First-principles data

Within PBEsol, Pb3SnTi2O9 [P4/mmm] is found to have an average volume per atom of 13 Å³ per atom.
WTeMoO9 [P3m1] was studied in PBEsol, where its computed lowest direct band-gap energy E_dir equals 1.487 eV.
TiTaSi4 [Pm] was studied in vdW-DF-C09 (remark: doubtful: it includes the strain energy of another functional's geometry), where its energy per atom referenced to the P21/m-ordered phase with 67% unlike pairs equals -0.199 meV/atom.
Al2TeS [R-3m] was studied in PET-OMat-S (machine-learned potential), where its bulk modulus B equals 54 GPa.